Simulation summary

Compound  Space group  System  Functional  Remark  Result
manganese(II) selenate (MnSeO$_4$)  R-3  -  r2SCAN+U+rVV10  -  compression modulus 50 GPa
Cs$_3$TlPb$_4$O$_6$  P2$_1$/m  (100) surface plane  DD-RSH-CAM, as a correction to r2SCAN  about 1.0 eV less on a face of like energy  ionisation potential of the most stable crystal face calculated with DD-RSH-CAM 5.38 eV; EA (DD-RSH-CAM) 1.14 eV